When a surface Si atom (bonded to 4 O, and to Cl of the adsorbate; 1.5 Å below the adsorbate-free surface's top heavy atom) beside intact adsorbed MoOCl4 on dried amorphous SiO<sub>2</sub> substrate with exposed, strained silicon sites and 1.4 × 10¹⁴ free OH groups per cm² (coverage 0.69 per nm²) is calculated with r²SCAN on r²SCAN+rVV10 geometries (remark: one small patch, and a learned potential made the glass; the surface is metastable, as it has a lower form; at best metastable, as a reacted form is lower), the ground-state partial charge on Si from Bader analysis is 3.18 e and the final-state Bader charge of Si, including the core-hole charge is 3.15 e.
When the complex formed by nitrogen in an interstitial position and a titanium-on-hafnium substitution (N<sub>i</sub>–Ti<sub>Hf</sub>) in monoclinic hafnium oxide (space group P2<sub>1</sub>/c) (charge +3, C1 symmetry, local vibrational mode: the highest of 2) is calculated with PBEsol at r²SCAN's lattice (remark: its lab check passed, but had no case like this; the structure may be metastable in r2SCAN), the harmonic vibrational frequency (96-site supercell) is 975 cm^-1.
When Pt on Mo's site in Mo (space group Im-3m) is calculated with DFT-r2SCAN, the ΔV<sub>rel</sub>, 216-site supercell is -0.3 Å³, the minimum interatomic distance between the defect atom and Mo is 2.79 angstrom and the QTAIM charge of the Pt defect atom is -1.35 e.
When a zirconium-on-zinc substitution (ZrZn) in indium gallium zinc oxide (ZnInGaO<sub>4</sub>) (space group R3m) is calculated with DFT-HSE06, the Zr–O nearest-neighbour bond length for charge +2 is 1.98 angstrom and the off-center displacement of Zr (charge state +2) is 0.05 angstrom.
When Va<sub>Ru</sub>-mediated Co<sub>Ru</sub> diffusion in ruthenium (Ru) (path: the lowest for long-range travel) is calculated with DFT-PBEsol (remark: a rival form or path lies close; this method missed its lab check), the ΔP<sub>min</sub>, lowest principal value of the transition-state elastic dipole tensor less the orientational average of the ground-state one (P > 0 for expansion) is -1.0 eV, the ΔP<sub>2</sub> (ΔP<sub>1</sub> ≤ ΔP<sub>2</sub> ≤ ΔP<sub>3</sub>), principal values of the saddle-point elastic dipole minus the orientation-averaged ground-state dipole, positive = expansive is 1.4 eV and the max. principal value of the migration dipole tensor, transition state minus orientational average of the ground state (> 0 for expansion) is 11.2 eV.
We ran BEEF-vdW on rescaled rev-vdW-DF2 geometries on P in place of one Si atom 0.6 Å below the Si-terminated hexagonal MoSi2(10-11) surface (remark: the same calculation in rev-vdW-DF2 missed its lab check on pure metals) and found that its substitutional incorporation energy (P source: gaseous PH<sub>3</sub> minus 3/2 H<sub>2</sub>, Si sink: crystalline Si) is -0.56 eV and its segregation energy relative to the equivalent site 4.5 Å below the surface (negative if this site is favored) is -0.70 eV.
When hydrogen in an interstitial position (H<sub>i</sub>) in zinc-blende GeSi (ordered model, charge +1, no free-carrier scattering, 1e20 defects/cm³, 300 K, relaxation-time approximation) is calculated with HSE06 (partly with r²SCAN force constants) + T-matrix and Boltzmann transport (remark: the same calculation in r2SCAN missed its lab check on dopants that give free carriers; the real, disordered material conducts heat much less well; rough, as an atom is too loosely held to be harmonic), the phonon frequency at 50% thermal conductivity accumulation is 1.7 THz and the phonon mean-free-path threshold below which 50% of heat conduction occurs is 1100 nm.
When Si-O bond breaking by HF(aq) in SiO<sub>2</sub> modeled as a Si(OSiH<sub>3</sub>)F<sub>2</sub>-OSiH<sub>3</sub> cluster (4 further explicit waters, etchant at 1 mol/L, associative path) is calculated with r²SCAN-D4/SMD//B3LYP-D4 (remark: this method missed its lab check; the change with temperature is unreliable), the base-10 logarithm of the per-bond Eyring rate in s⁻¹ at 80 °C and an etchant concentration of 1 mol L⁻¹ is 5.7.
We ran DFT-HSE06 on a selenium-on-oxygen substitution (SeO) in α-alumina (space group R-3c) (net spin 1 μB at charge +3 and 0 μB at charge +2, in a metastable form at charge +3 and +2) (remark: one charge is never the lowest (negative U); such values missed their lab check) and found that its Franck–Condon relaxation energy in charge state +3 after a vertical transition from charge state +2 is 1.98 eV and its Franck–Condon relaxation energy in charge state +2 after a vertical transition from charge state +3 is 2.27 eV.
When atomic Cl adsorbed on bare Si(111), with adatoms and rest atoms (2×2) (coverage 0.65 per nm²) is calculated with r²SCAN+rVV10 (remark: the gap nearly closes, so it's sensitive to the cell and method), the slab deformation energy is 0.43 eV, the interaction energy between the distorted adsorbate and distorted surface is -4.46 eV, the nonlocal correlation contribution to the adsorption energy (dispersion) is -0.10 eV, the zero-point vibrational energy difference upon adsorption is 0.03 eV and the highest harmonic wavenumber of the adsorbate is 509 cm^-1.
We ran r²SCAN on HSE06 geometries on Ti on Si's site next to interstitial H in β-Si3N4 (space group P63/m) (charge -2, spin 1/2, about Cs symmetry, nucleus: Si with 4 N at 1.63 to 1.76 Å, 3.02 Å from the atom with the most spin, mean of 2 alike) (remark: the isotropic part lacks core polarization) and found that its Fermi-contact hyperfine coupling a for silicon-29 is -2.60 MHz and its silicon-29 dipolar hyperfine coupling constant (A∥ − A<sub>iso</sub>)/2 is 0.75 MHz.
We ran rev-vdW-DF2 on BF(ads) on Ir(211) and found that its net adsorbate charge (Bader partitioning of the electron density) is 0.12 e, its change in work function due to adsorption of one adsorbate per 1.09 nm² is 0.17 eV and its highest harmonic vibrational frequency of the adsorbate is 1152 cm^-1.